DFT results

Calculations on wurtzite AlN with Mg on 8.33% of the cation sites and Hf on 8.33% of the cation sites ((0001) film at -3% biaxial strain, one quasi-random Al40Mg4Hf4N48 cell) with DFT (PBEsol) (remark: not checked against measurements) yield a static dielectric constant perpendicular to c at fixed strain of 8.56 and a static relative permittivity εr along c at constant strain of 10.65.
Calculations on the reaction N-SiH2(NHtBu)* + NH3 → N-SiH2(NH2)* + tBuNH2 (co-reactant's ligand exchange; following N-H* + SiH2(NHtBu)2 → N-SiH2(NHtBu)* + tBuNH2; the grafted Si is bonded to one NH of the surface) on β-Si3N4(0001) with 6.0 surface NH2 and 6.0 surface NH species per square nanometre (in-plane supercell area 1.50 nm²) with transition-state theory on HSE06-D3(BJ)//r2SCAN+rVV10 (remark: r2SCAN+rVV10 missed its lab check on barriers) yield a log10 of the number of barrier crossings per second per free site from the gas at 1 Torr, 100 °C of -12.5, a log10 of the number of barrier crossings per second per free site from the gas at 1 Torr, 200 °C of -9.5, a log10 of the number of barrier crossings per second per free site from the gas at 1 Torr, 300 °C of -7.6, a log10 of the number of barrier crossings per second per free site from the gas at 1 Torr, 400 °C of -6.2, a log10 of the surface reaction rate constant in s⁻¹, starting from the adsorbed state, at 100 °C of -7.1 and a log10 of the surface reaction rate constant in s⁻¹, starting from the adsorbed state, at 200 °C of -3.2.
Calculations on an O atom (bonded to 2 Ga; 2.95 Å from the defect) at interstitial H (charge -1; as H on metal; nearest metals Ga at 1.5 Å, Zn at 2.6 Å, Ga at 3.0 Å, Ga at 3.0 Å and Ga at 3.1 Å) in amorphous multicomponent oxide with In, Ga and Zn cations in a mole ratio of 1:3:2 with LAK on r2SCAN geometries (remark: such values missed their lab check; a learned potential made the glass; usually not the lowest form at this charge; the sign means little, as η is near 1) yield an oxygen-17 quadrupolar coupling C_Q of -4.98 MHz.
With ωB97M-V/SMD//B3LYP-D4, we obtain for oxidative attack by H2O2 on the Si–H bond of SiH2F-H in water (multistep oxidation in 1 M etchant with 3 extra explicit solvent waters) (remark: this method missed its lab check; the change with temperature is unreliable) an overall free-energy barrier ΔG‡ (80 °C, largest climb from the reactants or any earlier minimum) of 110.0 kJ mol⁻¹ and a lg(k/s⁻¹) per bond from Eyring theory at 80 °C and c(etchant) = 1 mol/L of -3.4.
Calculations on the reaction O-H* + O-Si(SiCl3)Cl2* → (O)2Si(SiCl3)Cl* + HCl (later ligand exchange; following O-H* + Si2Cl6 → O-Si(SiCl3)Cl2* + HCl; the grafted Si is bonded to one O of the surface; SiCl3 = trichlorosilyl) on Si(100)-(2×1), with one OH and one H on each dimer, and every OH on the same side of the row (1.18 nm² cell) with r2SCAN+rVV10 (remark: may be largely strain) yield a ZPE contribution to the reaction energy, taken to the separated products of -0.11 eV.
Calculations on Ti(CH3CH(CH3)O)3 adsorbed on Si/Ti-terminated Ti5Si3(0001) with rev-vdW-DF2 (remark: the program warned about an electronic state) yield a q_Bader(ads) of -0.43 e, a ΔΦ (after minus before adsorption) at one adsorbate per 1.44 nm² of -1.17 eV and a maximum harmonic vibrational wavenumber of the adsorbate of 3023 cm-1.
With harmonic transition-state theory on optB88-vdW//rev-vdW-DF2, we obtain for the dissociation of Al(N(CH3)2)2(Me-amd)* into Al(N(CH3)2)(Me-amd)* and N(CH3)2* on Al/Co-terminated CoAl(110) (Me-amd: N,N'-dimethylacetamidinate) (remark: the same calculation in rev-vdW-DF2 missed its lab check on barriers; the program warned about an electronic state; a lower path, on which other bonds change too, may exist) a lg(k_fwd/s⁻¹) at 200 °C of 4.9, a lg(k_fwd/s⁻¹) at 300 °C of 6.2, a lg(k_fwd/s⁻¹) at 400 °C of 7.1, a log10(k_rev/s⁻¹) at 300 °C, per site at unit coverages of -1.2 and a log10 of the reaction probability per incident gas molecule at 300 °C of 0.0.
With HSE06 on r2SCAN geometries, we obtain for a Zn atom (bonded to 3 O; to 4 O without the defect; 2.43 Å from the defect) at an O vacancy (charge 0; the missing O was bonded to 2 In and 2 Zn; nearest metals Zn at 1.6 Å, In at 1.9 Å, In at 2.2 Å, Zn at 2.4 Å and In at 3.5 Å) in amorphous multicomponent oxide with In, Ga and Zn cations in a mole ratio of 2:1:1 (remark: such values missed their lab check; a learned potential made the glass) a ⁶⁷Zn C_Q of 56.7 MHz.
Calculations on a 5-layer stack of WSe2 in AbA CaC BcB CaC AcA stacking (stacking order: bottom → top, anions: uppercase) with HSE06 on r2SCAN+rVV10 geometries (remark: not checked against measurements) yield a CBM at 0.53 of Γ→K vs. vacuum (top surface) of -3.615 eV, a CBM weight on layer 1 from the bottom of 5 %, a CBM weight on layer 2 from the bottom of 20 %, a CBM weight on layer 3 from the bottom of 37 %, a CBM weight on layer 4 from the bottom of 27 % and a CBM weight on layer 5 from the bottom of 11 %.
With CCSD(T)//ωB97X-D3(BJ), we obtain for the unimolecular decomposition of HfF3(OH)(g) to HfF2(OH)(g) and F(g) (remark: not checked against measurements) a dissociation energy at 0 K of 6.95 eV.
With RPBE//rev-vdW-DF2, we obtain for the reaction Mo(PhMe)2* → Mo(PhMe)* + PhMe* on Mo(110) (remark: the path may rise further; only an estimate, as no saddle converged) a transition-state energy relative to the adsorbed reactant of 1.05 eV and an Ea,app (from the gas-phase reactant) of 1.09 eV.
With optB88-vdW//rev-vdW-DF2, we obtain for HF adsorbed at the Si-terminated (011) face of MnP-structured RhSi, with axes b < a < c (remark: the same calculation in rev-vdW-DF2 missed its lab check) a surface binding energy of the adsorbate, Eb (negative if bound) of -0.33 eV.